First-principles data

| Compound | Symmetry | System | Theory | Result |
|---|---|---|---|---|
| NiTaF6 | No. 123 | 67% unlike-species pairs, P4/mmm ordering | DFT (LDA) | density of states within about 0.4 eV of the Fermi level 0.609 states/eV per atom; spin polarisation near the Fermi level -52.21 %; largest spin moment on one atom 1.410 μB |
| C10H14O4Pt | No. 2 | at 6 gigapascals | r2SCAN+rVV10 | density 3.103 g/cm³; mean distance to the nearest neighbour 1.169 Å; shortest distance from C to its first shell of neighbours 1.077 Å; longest distance from C to its first shell of neighbours 1.485 Å; change in volume -19.37 % |
| C7H9NO2S | No. 1 | -0.75% biaxial strain parallel to (100) | HSE06+D3(BJ) | theoretical smallest direct gap 5.132 eV |
| Cs2K2Zn4Sb3P | Cm | +0.8% uniaxial strain along [001] | DFT-PBEsol | energy relative to the unstrained cell 0.414 meV/atom; uniaxial stress, positive in tension 0.581 GPa |